DFT results

[r2SCAN with half a core hole] amorphous InGaZnO_x (In/Ga/Zn molar ratio 1/1/2), O atom (neighbours Ga at 1.86 Å (which has 4 O), Zn at 1.93 Å (4 O), Zn at 1.98 Å (4 O), Zn at 2.27 Å (4 O); 2.73 Å from the defect) at an O vacancy (charge 0; the missing O was bonded to 1 Ga and 2 Zn; nearest metals Ga at 1.5 Å, Zn at 1.6 Å, Zn at 1.7 Å, Zn at 3.2 Å and Ga at 3.3 Å), broadening = 1 eV, energy calibrated to expt. ZnO peak (remark: not checked against measurements; a learned potential made the glass): O K-edge absorption cross section at the 1st of 4 peaks = 1.20 Mb, O K-edge absorption cross section at the 2nd of 4 peaks = 1.15 Mb, O K-edge absorption cross section at the 3rd of 4 peaks = 0.43 Mb, O K-edge absorption cross section at the 4th of 4 peaks = 0.41 Mb
[LAK with a full core hole on r2SCAN geometries] InGaZnO4 (amorphous, low density, 5.24 g/cm³), O atom (neighbours Ga at 1.87 Å (which has 4 O), Zn at 1.90 Å (4 O), Zn at 1.91 Å (4 O)), defect-free quenched configuration #4, spectral broadening 1 eV, measured ZnO peak used as the energy calibration standard (remark: not checked against measurements; a learned potential made the glass): O K-edge absorption cross section at the 1st of 4 peaks = 0.91 Mb, O K-edge absorption cross section at the 2nd of 4 peaks = 0.95 Mb, O K-edge absorption cross section at the 3rd of 4 peaks = 0.48 Mb, O K-edge absorption cross section at the 4th of 4 peaks = 0.37 Mb
[r2SCAN with half a core hole] amorphous In-Ga-Zn oxide (In:Ga:Zn = 4:2:3), O atom (neighbours Ga at 1.83 Å (which has 4 O), In at 2.19 Å (6 O), In at 2.24 Å (6 O), Zn at 2.33 Å (5 O)), defect-free, quenched sample 3, 1 eV broadening, energy scale calibrated to ZnO's measured peak (remark: not checked against measurements; a learned potential made the glass): O K-edge absorption cross section at the 1st of 2 peaks = 1.13 Mb, O K-edge absorption cross section at the 2nd of 2 peaks = 1.04 Mb
[LAK with a full core hole on r2SCAN geometries] amorphous InGaZnO_x (In/Ga/Zn molar ratio 1/1/4), O atom (neighbours Ga at 1.86 Å (which has 4 O), Ga at 1.87 Å (4 O), Zn at 1.89 Å (4 O)), defect-free quenched configuration #3, spectral broadening 1 eV, measured ZnO peak used as the energy calibration standard (remark: not checked against measurements; a learned potential made the glass): O K-edge absorption cross section at the 1st of 2 peaks = 1.30 Mb, O K-edge absorption cross section at the 2nd of 2 peaks = 0.41 Mb
[r2SCAN with a full core hole] amorphous InGaZnO_x (In/Ga/Zn molar ratio 10/1/1), O atom (of a hydroxyl; neighbours In at 2.24 Å (which has 5 O), In at 2.29 Å (6 O), In at 2.34 Å (6 O); H at 0.974 Å; 0.97 Å from the defect) at interstitial H (charge +1; as a hydroxyl; nearest metals In at 2.6 Å, In at 2.7 Å, In at 2.8 Å, Ga at 3.0 Å and In at 3.2 Å), broadening = 1 eV, energy calibrated to expt. ZnO peak (remark: not checked against measurements; a learned potential made the glass): O K-edge absorption cross section at the 1st of 2 peaks = 1.91 Mb, O K-edge absorption cross section at the 2nd of 2 peaks = 0.63 Mb
[r2SCAN with a full core hole] indium gallium oxide (amorphous, 1 In per 1 Ga), O atom (neighbours Ga at 1.86 Å (which has 5 O), Ga at 1.88 Å (6 O), In at 2.07 Å (4 O); 3.52 Å from the defect) at an O vacancy (charge 0; the missing O was bonded to 1 In and 3 Ga; nearest metals In at 1.5 Å, Ga at 1.6 Å, Ga at 2.7 Å, Ga at 2.7 Å and Ga at 3.1 Å), broadening = 1 eV, energy calibrated to expt. ZnO peak (remark: not checked against measurements; a learned potential made the glass; includes a lasting rearrangement of the glass): O K-edge absorption cross section at the 1st of 4 peaks = 0.92 Mb, O K-edge absorption cross section at the 2nd of 4 peaks = 0.91 Mb, O K-edge absorption cross section at the 3rd of 4 peaks = 0.75 Mb, O K-edge absorption cross section at the 4th of 4 peaks = 0.71 Mb
[r2SCAN with half a core hole] indium zinc oxide (amorphous, 1 In per 1 Zn), O atom (neighbours Zn at 2.00 Å (which has 4 O), Zn at 2.06 Å (5 O), In at 2.12 Å (6 O), In at 2.36 Å (6 O)), defect-free quenched configuration #1, spectral broadening 1 eV, measured ZnO peak used as the energy calibration standard (remark: not checked against measurements; a learned potential made the glass): O K-edge absorption cross section at the 1st of 3 peaks = 1.20 Mb, O K-edge absorption cross section at the 2nd of 3 peaks = 1.10 Mb, O K-edge absorption cross section at the 3rd of 3 peaks = 0.45 Mb
[r2SCAN with half a core hole] amorphous In2O3, O atom (neighbours In at 2.10 Å (which has 5 O), In at 2.12 Å (5 O), In at 2.30 Å (6 O), In at 2.30 Å (6 O)), defect-free, quenched sample 4, 1 eV broadening, energy scale calibrated to ZnO's measured peak (remark: not checked against measurements; a learned potential made the glass): O K-edge absorption cross section at the 1st of 3 peaks = 1.23 Mb, O K-edge absorption cross section at the 2nd of 3 peaks = 0.92 Mb, O K-edge absorption cross section at the 3rd of 3 peaks = 0.46 Mb
[LAK with a full core hole on r2SCAN geometries] amorphous In-Ga-Zn oxide (In:Ga:Zn = 3:1:1), O atom (neighbours Ga at 1.83 Å (which has 4 O), Ga at 1.89 Å (5 O), Zn at 1.97 Å (5 O)), defect-free, quenched sample 4, 1 eV broadening, energy scale calibrated to ZnO's measured peak (remark: not checked against measurements; a learned potential made the glass): O K-edge absorption cross section at the 1st of 2 peaks = 1.36 Mb, O K-edge absorption cross section at the 2nd of 2 peaks = 1.27 Mb
[r2SCAN with half a core hole] amorphous In-Ga-Zn oxide (In:Ga:Zn = 3:1:2), O atom (neighbours Ga at 1.81 Å (which has 4 O), Zn at 1.87 Å (4 O), In at 2.27 Å (6 O)), defect-free, quenched sample 3, rearranged to a lower form, 1 eV broadening, energy scale calibrated to ZnO's measured peak (remark: not checked against measurements; a learned potential made the glass): O K-edge absorption cross section at the 1st of 3 peaks = 0.84 Mb, O K-edge absorption cross section at the 2nd of 3 peaks = 1.04 Mb, O K-edge absorption cross section at the 3rd of 3 peaks = 0.64 Mb
[r2SCAN with a full core hole] amorphous InGaZnO_x (In/Ga/Zn molar ratio 1/3/2), O atom (neighbours Ga at 1.83 Å (which has 4 O), Ga at 1.84 Å (4 O)), defect-free quenched configuration #3, spectral broadening 1 eV, measured ZnO peak used as the energy calibration standard (remark: not checked against measurements; a learned potential made the glass): O K-edge absorption cross section at the 1st of 3 peaks = 0.89 Mb, O K-edge absorption cross section at the 2nd of 3 peaks = 0.97 Mb, O K-edge absorption cross section at the 3rd of 3 peaks = 0.73 Mb
[r2SCAN with half a core hole] amorphous InGaZnO_x (In/Ga/Zn molar ratio 4/1/1), O atom (neighbours Ga at 1.95 Å (which has 5 O), In at 2.15 Å (6 O), In at 2.19 Å (5 O), In at 2.31 Å (6 O)), defect-free quenched configuration #2, spectral broadening 1 eV, measured ZnO peak used as the energy calibration standard (remark: not checked against measurements; a learned potential made the glass): O K-edge absorption cross section at the 1st of 2 peaks = 0.97 Mb, O K-edge absorption cross section at the 2nd of 2 peaks = 1.22 Mb
[r2SCAN with a full core hole] amorphous In-Zn oxide (In:Zn = 1:3), O atom (of a hydroxyl; neighbours Zn at 1.97 Å (which has 4 O), Zn at 2.07 Å (4 O), Zn at 2.15 Å (4 O); H at 1.006 Å; 1.01 Å from the defect) at interstitial H (charge +1; as a hydroxyl; nearest metals Zn at 2.4 Å, Zn at 2.5 Å, Zn at 2.6 Å, In at 2.7 Å and Zn at 2.8 Å), 1 eV broadening, energy scale calibrated to ZnO's measured peak (remark: not checked against measurements; a learned potential made the glass; includes a lasting rearrangement of the glass): σ_abs at the only O K-edge peak = 1.48 Mb
[r2SCAN with a full core hole] amorphous Ga2O3, O atom (neighbours Ga at 1.85 Å (which has 5 O), Ga at 1.94 Å (5 O), Ga at 2.00 Å (5 O)), defect-free, quenched sample 3, 1 eV broadening, energy scale calibrated to ZnO's measured peak (remark: not checked against measurements; a learned potential made the glass): σ_abs at the only O K-edge peak = 1.40 Mb
[r2SCAN with a full core hole] amorphous InGaZnO_x (In/Ga/Zn molar ratio 1/3/6), O atom (of a hydroxyl; neighbours Zn at 2.04 Å (which has 5 O), Zn at 2.09 Å (4 O), In at 2.15 Å (6 O); H at 1.028 Å; 1.03 Å from the defect) at interstitial H (charge +1; as a hydroxyl; nearest metals Zn at 2.5 Å, Zn at 2.7 Å, In at 2.7 Å, Zn at 2.7 Å and Ga at 2.8 Å), broadening = 1 eV, energy calibrated to expt. ZnO peak (remark: not checked against measurements; a learned potential made the glass; includes a lasting rearrangement of the glass): σ_abs at the only O K-edge peak = 1.69 Mb
[r2SCAN with a full core hole] amorphous InGaZnO_x (In/Ga/Zn molar ratio 1/2/1), O atom (neighbours Zn at 1.93 Å (which has 4 O), In at 2.04 Å (5 O), In at 2.20 Å (6 O)), defect-free quenched configuration #1, spectral broadening 1 eV, measured ZnO peak used as the energy calibration standard (remark: not checked against measurements; a learned potential made the glass): O K-edge absorption cross section at the 1st of 3 peaks = 1.03 Mb, O K-edge absorption cross section at the 2nd of 3 peaks = 0.56 Mb, O K-edge absorption cross section at the 3rd of 3 peaks = 0.54 Mb
[LAK with a full core hole on r2SCAN geometries] indium gallium oxide (amorphous, 3 In per 1 Ga), O atom (neighbours Ga at 1.86 Å (which has 4 O), In at 2.13 Å (5 O), In at 2.21 Å (5 O); 2.43 Å from the defect) at an O vacancy (charge +2; the missing O was bonded to 3 In and 1 Ga; nearest metals In at 2.2 Å, Ga at 2.3 Å, In at 2.3 Å, In at 2.8 Å and Ga at 3.1 Å), broadening = 1 eV, energy calibrated to expt. ZnO peak (remark: not checked against measurements; a learned potential made the glass): O K-edge absorption cross section at the 1st of 2 peaks = 1.11 Mb, O K-edge absorption cross section at the 2nd of 2 peaks = 0.73 Mb
[r2SCAN with a full core hole] amorphous In-Ga-Zn oxide (In:Ga:Zn = 2:1:2), O atom (neighbours Ga at 1.80 Å (which has 5 O), Zn at 1.94 Å (4 O), In at 2.08 Å (6 O)), defect-free, quenched sample 2, 1 eV broadening, energy scale calibrated to ZnO's measured peak (remark: not checked against measurements; a learned potential made the glass): O K-edge absorption cross section at the 1st of 2 peaks = 1.18 Mb, O K-edge absorption cross section at the 2nd of 2 peaks = 0.88 Mb
[r2SCAN with a full core hole] amorphous InGaZnO_x (In/Ga/Zn molar ratio 2/2/1), O atom (of a hydroxyl; neighbours Ga at 1.99 Å (which has 4 O), In at 2.24 Å (6 O), In at 2.25 Å (6 O); H at 0.988 Å; 0.99 Å from the defect) at interstitial H (charge +1; as a hydroxyl; nearest metals In at 2.6 Å, Ga at 2.6 Å, In at 2.7 Å, Ga at 2.7 Å and Ga at 3.0 Å), broadening = 1 eV, energy calibrated to expt. ZnO peak (remark: not checked against measurements; a learned potential made the glass): O K-edge absorption cross section at the 1st of 2 peaks = 1.17 Mb, O K-edge absorption cross section at the 2nd of 2 peaks = 1.11 Mb